DFT results

1. β-Si3N4(10-10) with 4.5 NH2 and 4.5 NH per nm², etch step (*N)3Si(NH2) + HCl(g) → (*N)3SiCl + NH3(g) (HCl replacing NH2), 1.32 nm² cell: r2SCAN+rVV10 (remark: this method missed its lab check on barriers; a higher saddle may lie on the way; a lower path may exist; a proton is already shared or passed in the adsorbed state; the saddle covers only a later part of the step) activation energy Ea with respect to the adsorbed reactant state 1.37 eV
2. Cl-terminated Si(100)-(2×1), one Cl per dimer atom, etch step (*Si)2(*SiCl)SiCl + H(g) → (*Si)(*SiCl)SiHCl + *Si• (H• breaking the Si-Si back bond), 1.18 nm^2 surface supercell: HSE06-D3(BJ)//r2SCAN+rVV10 (remark: this method missed its lab check on barriers; semilocal DFT tends to lower or remove radicals' barriers; the saddle may be that of another motion) energy barrier from the adsorbed state 0.03 eV, relative energy of the transition state, with the separated reactants as zero 0.00 eV, reverse activation energy 0.82 eV, overall activation energy, taken as the largest climb from any state to a later one 0.03 eV
3. (2×1) Si₀.₅Ge₀.₅(100) with one hydrogen atom chemisorbed on each atom of the surface dimers, etch step (*Ge)(*GeH)(*Si)SiH → the surface without it + SiH2(g) (SiH2 leaving, with its neighbour's H), at the Si that starts bonded to H at 1.49, Si at 2.36, Ge at 2.40 and Ge at 2.45 Å, whose 2.40 Å bond breaks, whose 2.36 Å bond breaks, whose 2.45 Å bond breaks, 1.22 nm² cell: rev-vdW-DF2//r2SCAN+rVV10 (remark: r2SCAN+rVV10 missed its lab check on barriers; for the first to leave a perfect terrace; one random arrangement of the alloy; the products lie above the transition state; the saddle covers only part of the step) energy barrier 1.15 eV
4. bare monoclinic ZrO2(001), etch step *ZrF3 + HF(g) → *ZrF3-F + H (on 1 F) (HF splitting its H-F bond; once the site has reacted with 3 HF), 1.07 nm² cell: rev-vdW-DF2//r2SCAN+rVV10 (remark: not checked against measurements; the surface is metastable, as it has a lower form) activation energy Ea with respect to the adsorbed reactant state 0.71 eV, transition-state energy minus the sum of the isolated reactant energies 0.10 eV
5. α-quartz SiO₂(0001) at an F density of 9.7 per nm², etch step (*O)2SiF2 + F(g) → (*O)SiF3 + *O• (F• breaking the Si-O back bond, from the Si side), 1.44 nm^2 surface supercell: RPBE//r2SCAN+rVV10 (remark: r2SCAN+rVV10 missed its lab check on barriers; semilocal DFT tends to lower or remove radicals' barriers) energy barrier from the adsorbed state 0.19 eV, relative energy of the transition state, with the separated reactants as zero 0.10 eV, reverse activation energy 0.62 eV
6. Ge(111), with one H on each top Ge atom, etch step (*Ge)SiH3 + HF(g) + H2O(g) → *GeH + H2O(g) + SiH3F(g) (HF breaking the last Si-Ge back bond, with H2O as the proton's relay), 1.25 nm² cell: HSE06-D3(BJ)//r2SCAN+rVV10 with a ωB97M-V cluster correction (remark: r2SCAN+rVV10 missed its lab check on barriers) activation energy Ea with respect to the adsorbed reactant state 1.10 eV, transition-state energy minus the sum of the isolated reactant energies 0.45 eV, transition-state energy relative to the adsorbed products 1.73 eV
7. amorphous HfO₂ with a surface OH density of 6.7 nm⁻², reaction O-Zr(C5H5)(NMe2)2* + H2O → O-Zr(C5H5)(NMe2)(OH)* + HNMe2 (co-reactant's ligand exchange; following O-H* + ZrCp(NMe2)3 → O-Zr(C5H5)(NMe2)2* + HNMe2; the grafted Zr is bonded to one O and one OH of the surface), slab area 1.19 nm² per cell: rev-vdW-DF2//r2SCAN+rVV10 (remark: r2SCAN+rVV10 missed its lab check on barriers; one patch of a glass that a learned potential made) reaction barrier with respect to the adsorbed initial state 0.54 eV, energy of the activated complex with the isolated reactants taken as zero -0.23 eV, Ea,rev from an intermediate 0.78 eV, overall barrier height including desorption, max(Ej − Ei) over all states i and later states j 0.61 eV
8. hydroxylated α-Al₂O₃(0001), with 15.3 bridging OH per nm², reaction O-H* + (O)2GaEt* → (O)3Ga* + C2H6 (later ligand exchange; following O-H* + GaEt3 → O-GaEt2* + C2H6 and then O-H* + O-GaEt2* → (O)2GaEt* + C2H6; the grafted Ga is bonded to two O and one OH of the surface), slab area 1.37 nm² per cell: HSE06-D3(BJ)//r2SCAN+rVV10 (remark: r2SCAN+rVV10 missed its lab check on barriers) activation energy 1.61 eV, transition-state energy relative to the adsorbed products 1.30 eV
9. otherwise H-covered 4H-SiC(0001) with bilayer steps, reaction GeH4(g) → GeH3* + H* (dissociative adsorption) at two neighbouring atoms of a step's edge (bare C and bare C), 2.62 nm² cell: ωB97M-V//r2SCAN+rVV10 (remark: r2SCAN+rVV10 missed its lab check on barriers; a spin crossing wasn't calculated; its electronic state is in doubt; the saddle covers only part of the step) energy barrier measured from the adsorbed state 0.21 eV, ΔE‡ measured from the infinitely separated reactants -0.08 eV, reverse activation energy 4.06 eV, overall reaction barrier, maximum energy rise from any state to a subsequent state 0.21 eV
10. bare GaSb(110), reaction As(CH3)3(g) → As(CH3)2* + CH3* (dissociative adsorption; As(CH3)2 goes to the Sb atom and CH3 to the Ga atom) at two bonded surface atoms (bare Ga and bare Sb), periodic surface cell, 1.58 nm²: HSE06-D3(BJ)//r2SCAN+rVV10 (remark: r2SCAN+rVV10 missed its lab check on barriers; a lower path may exist; one fragment hasn't reached its own site) energy barrier measured from the adsorbed state 2.56 eV, ΔE‡ measured from the infinitely separated reactants 1.18 eV